Simulation summary

Calculations on one Ne atom in hydrogenated amorphous SiCN with 39 atomic percent hydrogen (simulated as Si36N22C28H54) (at one cell's bottleneck, in a ring of 13 Si, 10 C and 3 N atoms, centred 2 Å from the nearest atom of the undisturbed glass, closest contact Ne to H 2.12 Å) with r²SCAN on r²SCAN+rVV10 geometries (remark: not checked against measurements; the glass is a bond-switching model) yield an activation energy of permeability (peak of the lowest-barrier path across the glass, gas-phase reference) of 0.23 eV and an overall diffusion barrier along the optimal minimum-energy path (MEP) through the glass, referenced to the lowest-energy site of 0.28 eV.
With rev-vdW-DF2 on r²SCAN+rVV10 geometries, we obtain for one CO molecule in organosilicate glass (SiCOH) with 25% of its bridges as Si-CH2-Si (Si32C16O48H32 model) (at one cell's bottleneck, in a ring of 12 Si, 3 C and 9 O atoms, centred 1.73 Å from the nearest atom of the undisturbed glass, closest contact C to H 2.29 Å) (remark: not checked against measurements; the glass is a bond-switching model) an activation energy of permeability (peak of the lowest-barrier path across the glass, gas-phase reference) of 0.21 eV and an overall diffusion barrier along the optimal minimum-energy path (MEP) through the glass, referenced to the lowest-energy site of 0.49 eV.
Calculations on one triplet O2 molecule in low-density a-SiO2 with PBE0-D3(BJ) on r²SCAN+rVV10 geometries (remark: not checked against measurements; the glass is a bond-switching model; the search can miss sites where the gas takes an electron or reacts; in some cells the top is approximate, as no saddle converged, or what the saddle joins is unconfirmed) yield an activation energy for permeation, from the gas phase to the top of the easiest path through the glass (median of 5 cells) of -0.14 eV and a 5-cell median of the bottleneck energy on the easiest diffusion path through the glass, relative to the most stable site of 0.09 eV.
With PBE0-D3(BJ) on r²SCAN+rVV10 geometries, we obtain for one Ne atom in OSG (SiCOH) with one methyl group per Si atom (modeled as Si22C22O33H66) (at one cell's bottleneck, centred 1.87 Å from the nearest atom of the undisturbed glass, closest contact Ne to H 2.29 Å) (remark: not checked against measurements; the glass is a bond-switching model; the gas only turns or shifts at the saddle) an activation energy of permeability (peak of the lowest-barrier path across the glass, gas-phase reference) of 0.10 eV and an overall diffusion barrier along the optimal minimum-energy path (MEP) through the glass, referenced to the lowest-energy site of 0.18 eV.
Calculations on one HF molecule in amorphous Si40C44H60 (SiC:H, [H] = 42 at.%) (at one cell's bottleneck, centred 1.68 Å from the nearest atom of the undisturbed glass, closest contact H to H 1.30 Å) with r²SCAN on r²SCAN+rVV10 geometries (remark: not checked against measurements; the glass is a bond-switching model) yield an activation energy of permeability (peak of the lowest-barrier path across the glass, gas-phase reference) of 0.43 eV and an overall diffusion barrier along the optimal minimum-energy path (MEP) through the glass, referenced to the lowest-energy site of 0.75 eV.
With rev-vdW-DF2 on r²SCAN+rVV10 geometries, we obtain for one Ar atom in hydrogenated amorphous SiCN with 21 atomic percent hydrogen (simulated as Si46N32C26H28) (at one cell's bottleneck, in a ring of 11 Si, 5 C and 6 N atoms, centred 1.69 Å from the nearest atom of the undisturbed glass, closest contact Ar to H 2.24 Å) (remark: not checked against measurements; the glass is a bond-switching model) an activation energy of permeability (peak of the lowest-barrier path across the glass, gas-phase reference) of 0.90 eV and an overall diffusion barrier along the optimal minimum-energy path (MEP) through the glass, referenced to the lowest-energy site of 1.03 eV.
Calculations on one H2 molecule in amorphous AlN (at one cell's bottleneck, in a ring of 3 Al and 3 N atoms, centred 1.74 Å from the nearest atom of the undisturbed glass, closest contact H to N 1.70 Å) with rev-vdW-DF2 on r²SCAN+rVV10 geometries (remark: not checked against measurements; a learned potential made the glass; for the intact gas, which may also react with the glass) yield an activation energy of permeability (peak of the lowest-barrier path across the glass, gas-phase reference) of 4.35 eV and an overall diffusion barrier along the optimal minimum-energy path (MEP) through the glass, referenced to the lowest-energy site of 3.69 eV.
Calculations on one Kr atom in phosphosilicate glass (PSG) with P:Si = 1:8 (Si32P4O74 model) with PBE0-D3(BJ) on r²SCAN+rVV10 geometries (remark: not checked against measurements; the glass is a bond-switching model; in some cells the gas only turns or shifts at the saddle, or counted from a lower form of the glass) yield an activation energy for permeation, from the gas phase to the top of the easiest path through the glass (median of 5 cells) of 1.54 eV and a 5-cell median of the bottleneck energy on the easiest diffusion path through the glass, relative to the most stable site of 1.72 eV.
Calculations on one Ar atom in a-Si:H supercell of composition H12Si108 (hydrogen atomic fraction 10%) with PBE0-D3(BJ) on r²SCAN+rVV10 geometries (remark: not checked against measurements; a learned potential made the glass) yield an activation energy for permeation, from the gas phase to the top of the easiest path through the glass (median of 5 cells) of 3.88 eV and a 5-cell median of the bottleneck energy on the easiest diffusion path through the glass, relative to the most stable site of 4.09 eV.
Calculations on one He atom in amorphous Al3O3N network (at one cell's bottleneck, in a ring of 5 Al, 1 N and 4 O atoms, centred 0.96 Å from the nearest atom of the undisturbed glass, closest contact He to Al 2.10 Å) with r²SCAN+rVV10 (remark: not checked against measurements; a learned potential made the glass; bonds of the glass change) yield an activation energy of permeability (peak of the lowest-barrier path across the glass, gas-phase reference) of 1.45 eV, an overall diffusion barrier along the optimal minimum-energy path (MEP) through the glass, referenced to the lowest-energy site of 0.99 eV and a ΔZPE (permeation barrier) of 0.06 eV.
With r²SCAN+rVV10, we obtain for one HF molecule in a-SiO2 (1 OH per 6 Si, Si36O75H6 supercell) (at one cell's bottleneck, in a ring of 11 Si and 11 O atoms, centred 1.67 Å from the nearest atom of the undisturbed glass, closest contact H to O 1.47 Å) (remark: not checked against measurements; the glass is a bond-switching model) an activation energy of permeability (peak of the lowest-barrier path across the glass, gas-phase reference) of 0.12 eV, an overall diffusion barrier along the optimal minimum-energy path (MEP) through the glass, referenced to the lowest-energy site of 0.89 eV and a ΔZPE (permeation barrier) of 0.08 eV.
With r²SCAN on r²SCAN+rVV10 geometries, we obtain for one Ne atom in amorphous hydrogenated carbon (a-C:H) containing 36 at.% hydrogen (C96H54 model) (at one cell's bottleneck, centred 1.89 Å from the nearest atom of the undisturbed glass, closest contact Ne to H 1.99 Å) (remark: not checked against measurements; the glass is a bond-switching model) an activation energy of permeability (peak of the lowest-barrier path across the glass, gas-phase reference) of 0.51 eV and an overall diffusion barrier along the optimal minimum-energy path (MEP) through the glass, referenced to the lowest-energy site of 0.57 eV.
With r²SCAN+rVV10, we obtain for one H2 molecule in borophosphosilicate glass with three B and two P to 14 Si (modelled as Si28B6P4O75) (at one cell's bottleneck, in a ring of 5 Si, 1 B, 1 P and 7 O atoms, centred 2.1 Å from the nearest atom of the undisturbed glass, closest contact H to O 2.38 Å) (remark: not checked against measurements; the glass is a bond-switching model) an activation energy of permeability (peak of the lowest-barrier path across the glass, gas-phase reference) of 0.24 eV, an overall diffusion barrier along the optimal minimum-energy path (MEP) through the glass, referenced to the lowest-energy site of 0.36 eV and a ΔZPE (permeation barrier) of 0.11 eV.
Calculations on one N2 molecule in fluorosilicate glass (SiOF) with 7% F (modelled as Si36F8O68) with rev-vdW-DF2 on r²SCAN+rVV10 geometries (remark: not checked against measurements; the glass is a bond-switching model) yield an activation energy for permeation, from the gas phase to the top of the easiest path through the glass (median of 5 cells) of 0.62 eV and a 5-cell median of the bottleneck energy on the easiest diffusion path through the glass, relative to the most stable site of 0.85 eV.
Calculations on one CO2 molecule in carbon-doped oxide (SiCOH) with two CH3 for every three Si (amorphous Si27C18O45H54 model) (at one cell's bottleneck, centred 1.95 Å from the nearest atom of the undisturbed glass, closest contact O to H 2.27 Å) with r²SCAN+rVV10 (remark: not checked against measurements; the glass is a bond-switching model) yield an activation energy of permeability (peak of the lowest-barrier path across the glass, gas-phase reference) of -0.10 eV, an overall diffusion barrier along the optimal minimum-energy path (MEP) through the glass, referenced to the lowest-energy site of 0.38 eV and a ΔZPE (permeation barrier) of 0.02 eV.
With r²SCAN+rVV10, we obtain for one CO molecule in amorphous SiOCN with 11% H (modelled as Si40O40N18C10H14) (at one cell's bottleneck, in a ring of 11 Si, 1 C, 3 N and 7 O atoms, centred 2.24 Å from the nearest atom of the undisturbed glass, closest contact C to H 2.34 Å) (remark: not checked against measurements; the glass is a bond-switching model; for the intact gas, which may also react with the glass) an activation energy of permeability (peak of the lowest-barrier path across the glass, gas-phase reference) of 0.10 eV, an overall diffusion barrier along the optimal minimum-energy path (MEP) through the glass, referenced to the lowest-energy site of 0.46 eV and a ΔZPE (permeation barrier) of 0.04 eV.
Calculations on one CH4 molecule in organosilicate glass (SiCOH) with CH3/Si = 1/3 (Si30C10O55H30 model) with PBE0-D3(BJ) on r²SCAN+rVV10 geometries (remark: not checked against measurements; the glass is a bond-switching model; in some cells a lower path may be missing) yield an activation energy for permeation, from the gas phase to the top of the easiest path through the glass (median of 5 cells) of 0.57 eV and a 5-cell median of the bottleneck energy on the easiest diffusion path through the glass, relative to the most stable site of 0.92 eV.
Calculations on one N2 molecule in amorphous Al2SiO5 network (at one cell's bottleneck, in a ring of 4 Al, 2 Si and 6 O atoms, centred 1.95 Å from the nearest atom of the undisturbed glass, closest contact N to O 2.46 Å) with rev-vdW-DF2 on r²SCAN+rVV10 geometries (remark: not checked against measurements; a learned potential made the glass; bonds of the glass change) yield an activation energy of permeability (peak of the lowest-barrier path across the glass, gas-phase reference) of 2.42 eV and an overall diffusion barrier along the optimal minimum-energy path (MEP) through the glass, referenced to the lowest-energy site of 2.20 eV.
With r²SCAN+rVV10, we obtain for one Ne atom in amorphous TiO2 network (at one cell's bottleneck, in a ring of 7 Ti and 7 O atoms, centred 1.62 Å from the nearest atom of the undisturbed glass, closest contact Ne to O 2.18 Å) (remark: not checked against measurements; a learned potential made the glass; bonds of the glass change; the barrier is only a lower bound for its path) an activation energy of permeability (peak of the lowest-barrier path across the glass, gas-phase reference) of 1.96 eV, an overall diffusion barrier along the optimal minimum-energy path (MEP) through the glass, referenced to the lowest-energy site of 1.78 eV and a ΔZPE (permeation barrier) of 0.04 eV.
With PBE0-D3(BJ) on r²SCAN+rVV10 geometries, we obtain for one HF molecule in amorphous SiOC (9 at.% C, no H, modeled as Si42C10O64) (at one cell's bottleneck, in a ring of 7 Si and 7 O atoms, centred 2.3 Å from the nearest atom of the undisturbed glass, closest contact H to O 1.57 Å) (remark: not checked against measurements; the glass is a bond-switching model; for the intact gas, which may also react with the glass) an activation energy of permeability (peak of the lowest-barrier path across the glass, gas-phase reference) of 0.06 eV and an overall diffusion barrier along the optimal minimum-energy path (MEP) through the glass, referenced to the lowest-energy site of 0.49 eV.
With r²SCAN+rVV10, we obtain for one CO molecule in hydrogenated amorphous silicon nitride (SiN:H) with 20% H (modelled as Si44N62H26) (remark: not checked against measurements; the glass is a bond-switching model; for the intact gas, which may also react with the glass; in some cells what the saddle joins is unconfirmed, or the gas reacts beyond the saddle) an activation energy for permeation, from the gas phase to the top of the easiest path through the glass (median of 5 cells) of 2.59 eV, a gas permeation activation barrier with zero-point vibrational energy (free gas to the highest point on the easiest path through the amorphous matrix, median for 5 cells) of 2.65 eV, a 5-cell median of the bottleneck energy on the easiest diffusion path through the glass, relative to the most stable site of 2.27 eV and an E_diff incl. ZPE (top of easiest path through the glass vs. lowest site, median of 5 cells) of 2.29 eV.
With r²SCAN on r²SCAN+rVV10 geometries, we obtain for one Ne atom in amorphous HfSiO4 network (remark: not checked against measurements; a learned potential made the glass; in some cells the top is approximate, as no saddle converged) an activation energy for permeation, from the gas phase to the top of the easiest path through the glass (median of 5 cells) of 0.90 eV and a 5-cell median of the bottleneck energy on the easiest diffusion path through the glass, relative to the most stable site of 0.93 eV.
With r²SCAN+rVV10, we obtain for one He atom in amorphous Si3N4 network (remark: not checked against measurements; a learned potential made the glass) an activation energy for permeation, from the gas phase to the top of the easiest path through the glass (median of 5 cells) of 2.21 eV, a gas permeation activation barrier with zero-point vibrational energy (free gas to the highest point on the easiest path through the amorphous matrix, median for 5 cells) of 2.30 eV, a 5-cell median of the bottleneck energy on the easiest diffusion path through the glass, relative to the most stable site of 2.10 eV and an E_diff incl. ZPE (top of easiest path through the glass vs. lowest site, median of 5 cells) of 2.15 eV.
Calculations on one He atom in amorphous ZrO2 network with PBE0-D3(BJ) on r²SCAN+rVV10 geometries (remark: not checked against measurements; a learned potential made the glass) yield an activation energy for permeation, from the gas phase to the top of the easiest path through the glass (median of 5 cells) of 2.16 eV and a 5-cell median of the bottleneck energy on the easiest diffusion path through the glass, relative to the most stable site of 1.98 eV.
With rev-vdW-DF2 on r²SCAN+rVV10 geometries, we obtain for one H2 molecule in amorphous GeS2 network (remark: not checked against measurements; a learned potential made the glass; in some cells the top is approximate, as no saddle converged, or one of the path's saddles is unconfirmed, so the barrier may be too low) an activation energy for permeation, from the gas phase to the top of the easiest path through the glass (median of 5 cells) of 0.18 eV and a 5-cell median of the bottleneck energy on the easiest diffusion path through the glass, relative to the most stable site of 0.27 eV.
Calculations on one H2 molecule in amorphous Si28B24N54C8H10 cell representing SiBCN with 8 at.% H with rev-vdW-DF2 on r²SCAN+rVV10 geometries (remark: not checked against measurements; the glass is a bond-switching model; for the intact gas, which may also react with the glass) yield an activation energy for permeation, from the gas phase to the top of the easiest path through the glass (median of 5 cells) of 0.43 eV and a 5-cell median of the bottleneck energy on the easiest diffusion path through the glass, relative to the most stable site of 0.60 eV.
With PBE0-D3(BJ) on r²SCAN+rVV10 geometries, we obtain for one H2O molecule in amorphous Si2N2O network (at one cell's bottleneck, in a ring of 7 Si, 6 N and 1 O atoms, centred 0.96 Å from the nearest atom of the undisturbed glass, closest contact H to O 1.38 Å) (remark: not checked against measurements; a learned potential made the glass; for the intact gas, which may also react with the glass) an activation energy of permeability (peak of the lowest-barrier path across the glass, gas-phase reference) of 2.67 eV and an overall diffusion barrier along the optimal minimum-energy path (MEP) through the glass, referenced to the lowest-energy site of 3.06 eV.
With rev-vdW-DF2 on r²SCAN+rVV10 geometries, we obtain for one H2 molecule in amorphous Ga2O3 (at one cell's bottleneck, in a ring of 5 Ga and 5 O atoms, centred 1.68 Å from the nearest atom of the undisturbed glass, closest contact H to O 1.93 Å) (remark: not checked against measurements; a learned potential made the glass; bonds of the glass change; for the intact gas, which may also react with the glass) an activation energy of permeability (peak of the lowest-barrier path across the glass, gas-phase reference) of 2.22 eV and an overall diffusion barrier along the optimal minimum-energy path (MEP) through the glass, referenced to the lowest-energy site of 2.07 eV.
Calculations on one Kr atom in sp²-bonded amorphous phase of BN (at one cell's bottleneck, in a ring of 7 B and 7 N atoms, centred 1.55 Å from the nearest atom of the undisturbed glass, closest contact Kr to B 2.43 Å) with r²SCAN+rVV10 (remark: not checked against measurements; the glass is a bond-switching model; bonds of the glass change) yield an activation energy of permeability (peak of the lowest-barrier path across the glass, gas-phase reference) of 4.69 eV, an overall diffusion barrier along the optimal minimum-energy path (MEP) through the glass, referenced to the lowest-energy site of 4.96 eV and a ΔZPE (permeation barrier) of 0.03 eV.